Computed values

| Compound | Symmetry | Theory | Second-order elastic constant C44 [GPa] | ν_VRH | Speed of sound (longitudinal, polycrystalline) [km s⁻¹] | S-wave velocity of the polycrystalline material [km s⁻¹] | Debye temperature derived from elastic moduli [K] |
|---|---|---|---|---|---|---|---|
| tetragonal NiPtAl | I4mm | PET-OMat-S (machine-learned potential) | 101.1 | 0.345 | 4.753 | 2.312 | 327.1 |